Calculated properties

formula	symmetry	case	theory	result
ZrS<sub>2</sub>	-	two-dimensional (2D) nanosheet, under -0.75% of biaxial strain in its plane	HSE06	computed widest gap near the Fermi level 1.815 eV; computed gap between filled and empty levels 1.815 eV
Rb2PbCl6	Fm-3m	Ga substituting for Pb, 1 in 4	r2SCAN	computed widest gap near the Fermi level 2.559 eV